First-principles data

Calculations on a vacancy on the O sublattice of tetragonal GeO2 (+2 charge state, 1 × 10²⁰ defects per cm³, excluding phonon scattering by free carriers) with HSE06 (partly with r2SCAN force constants) + T-matrix and Boltzmann transport (remark: the same calculation in r2SCAN missed its lab check on dopants that give free carriers; the defect's scattering is probably a little low; a lower structure may have been missed; this charge state may not be the stable one) yield an in-plane (⊥ c) lattice thermal conductivity at 300 K of 34.0 W/m·K and a lattice contribution to the thermal conductivity in the c direction at 300 K of 56.4 W/m·K.
Calculations on Ge on Si's site next to interstitial H in α-quartz SiO2 in P3221 (charge +1) with r2SCAN (remark: such values missed their lab check) yield an O 1s E_B(defective) − E_B(pristine) in the initial-state picture for an atom 3.3 Å from the defect centre of 0.87 eV, an initial-state O 1s core-level binding-energy shift relative to the perfect crystal, averaged over 2 atoms 3.4 Å from the defect center of 1.23 eV and an O 1s E_B(defective) − E_B(pristine) in the initial-state picture for an atom 3.7 Å from the defect centre of 0.82 eV.
With LAK on r2SCAN geometries, we obtain for a Zn atom (neighbours O at 1.93, 1.93 and 2.08 Å; nearest metal Ga at 2.81 Å; 2.14 Å from the defect) at an O vacancy holding one H (charge 0; as H on metal; the missing O was bonded to 2 Ga and 1 Zn; nearest metals Ga at 1.6 Å, Zn at 2.1 Å, Ga at 2.3 Å, Ga at 3.1 Å and Zn at 3.1 Å) in amorphous 1:2:1 indium-gallium-zinc oxide (remark: a learned potential made the glass; this form is never the stable one in HSE06) an atomic s spin population ρ_s in the PAW sphere of 0.050 electrons, a spin-up minus spin-down p occupancy of the atom's PAW sphere of 0.053 electrons and an atomic d spin population ρ_d within the PAW radius of 0.011 electrons.
With binary-encounter-Bethe (BEB) theory on Hartree-Fock orbitals with an ωB97M-V threshold, we obtain for gaseous NiCl2(NCMe) (name: (acetonitrile)dichloronickel) (remark: not checked against measurements; Hartree-Fock's electronic state may differ from DFT's) a total electron-impact ionization cross section Q_ion(10 eV) of 0.00496 Å², a total electron-impact ionization cross section Q_ion(12 eV) of 0.395 Å², a total electron-impact ionization cross section Q_ion(15 eV) of 2.19 Å², a total electron-impact ionization cross section Q_ion(20 eV) of 5.23 Å², a total electron-impact ionization cross section Q_ion(30 eV) of 9.74 Å² and a total electron-impact ionization cross section Q_ion(50 eV) of 13.7 Å².
Calculations on a surface O atom (bonded to 2 Zr, and to Si of the adsorbate; 0.2 Å above the adsorbate-free surface's top heavy atom) beside the adsorbed product of the step SiMe3(NMe2) → SiMe3* + NMe2* on bare, unpassivated (-111) surface of the monoclinic polymorph of ZrO2 (θ = 0.75 nm⁻²) with r2SCAN ΔSCF on r2SCAN+rVV10 geometries (remark: its lab check passed, but had no case like this; the product may have lower forms) yield an O 1s core ionization energy (relative to the vacuum level of the surface with no adsorbate, calibrated using one experimental peak) of 535.87 eV, a ΔBE(O 1s) vs. the substrate peak of 0.72 eV, an O 1s CLS in the initial-state approximation, relative to the substrate peak of 0.02 eV and an O 1s core-level shift from the substrate line (final-state part only) of 0.70 eV.
With CCSD(T)-corrected RPA+rSE//r2SCAN+rVV10, we obtain for SiCl4 on 1 ML OH-capped Si(111) (one OH atop each top Si) (molecularly adsorbed at 0.87 per nm²) (remark: not checked against measurements; an idealized termination) an E_ad (negative values indicate attraction to the surface) of -0.31 eV.
Calculations on atomic H adlayer on Ru(0001) (surface cell area 1.02 nm²) with RPBE//rev-vdW-DF2 yield an E_f per adsorbate at 1.0 nm⁻² (average, referenced to H2(g)) of -0.47 eV, an E_f per adsorbate at 3.9 nm⁻² (average, referenced to H2(g)) of -0.47 eV, an E_f per adsorbate at 7.9 nm⁻² (average, referenced to H2(g)) of -0.44 eV, an E_f per adsorbate at 9.8 nm⁻² (average, referenced to H2(g)) of -0.43 eV, an E_f per adsorbate at 11.8 nm⁻² (average, referenced to H2(g)) of -0.42 eV and an E_f per adsorbate at 13.8 nm⁻² (average, referenced to H2(g)) of -0.41 eV.
With r2SCAN+rVV10, we obtain for antipolar orthorhombic (Pbca) ZrO2 co-doped with 3.12 cat.% Y and 3.12 cat.% Nb (fully relaxed Zr30YNbO64 supercell, one special quasi-random structure) a Q_Bader(Y), mean of 2.25 e, a Q_Bader(Zr), mean of 2.69 e, a Q_Bader(Nb), mean of 2.88 e and a Q_Bader(O), mean of -1.34 e.
With r2SCAN+rVV10, we obtain for scandium-doped wurtzite AlN (33.3% of cation sites) (zero stress, single Al32Sc16N48 SQS, lowest-energy unconstrained switching path found, 48 f.u. reversed) a V‡ per cation site of 23.20 Å3, a c/a (TS) of 1.508 and a calculated energy band gap (at the transition state) of 3.21 eV.
Calculations on the gas-phase reaction GaCl(OiPr)2 → Ga(OiPr)2 + Cl with r2SCAN-D4//PBE0-D3(BJ) (remark: not checked against measurements) yield a bond dissociation energy at 298 K (as an enthalpy) of 412.8 kJ/mol.
With r2SCAN, we obtain for the hop of a host Si atom into an adjacent Si vacancy in Ru2Si in Pnma (jump distance 3.25 Å, fractional displacement (0.4, -0.5, 0.2)) (remark: not checked against measurements) a migration barrier of 3.29 eV.
With rev-vdW-DF2//r2SCAN+rVV10, we obtain for the reaction GaCl3(NH3)* + NH3(g) → GaCl3(NH3)2* at a top Ga atom (originally bonded to 3 O) on clean (010)-oriented β-Ga2O3 slab (1.37 nm² surface cell) (remark: not checked against measurements; a state may be metastable; the surface is metastable, as it has a lower form) a reaction energy of the ligand's uptake of -0.91 eV.
With rev-vdW-DF2, we obtain for CN/Mo3Si(110) adlayer system with Si termination (surface cell area 1.35 nm²) a Φ(θ = 0.7 nm⁻²) of 4.85 eV, a mean net charge per adsorbate from Bader analysis, coverage 0.7 per nm² of -1.32 e, a Φ(θ = 5.9 nm⁻²) of 6.17 eV and a mean net charge per adsorbate from Bader analysis, coverage 5.9 per nm² of -1.00 e.
Calculations on the reaction Si-OH + NH3 → Si-NH2 + H2O of one molecule with one Si-OH bond in amorphous SiO2 with one OH group to six Si (modelled as Si36O75H6) (at one 1.61 Å bond picked for a low transition state, with the attacked Si bonded to 4 O, and the leaving O to 1 H and 1 Si at an angle of 125° to the bond, in the product) with r2SCAN+rVV10 (remark: the glass is a bond-switching model) yield a Si–N distance (attacked atom to the molecule's N) of 1.68 angstrom.
Calculations on the aqueous cleavage of the Si-O bond of Si(OH)3-OGe(OH)3 (a cluster model of SiGe's oxide) by water (helped by H3PO4) (3 further explicit waters, etchant at 1 mol/L, associative path) with r2SCAN-D4/SMD//B3LYP-D4 (remark: this method missed its lab check) yield a TS4 Gibbs energy ΔG referenced to the separate reactants at 25 °C (Si–O bond rupture) of 67.0 kJ/mol and a Gibbs energy ΔG of the post-reactive complex relative to the reactants at infinite separation (25 °C) of 9.1 kJ/mol.
Calculations on gaseous MgClI (name: chloroiodomagnesium) with ωB97M-V without VV10//ωB97X-D3(BJ) (remark: not checked against measurements) yield an isotropic static electronic polarizability of 10.8 Å3.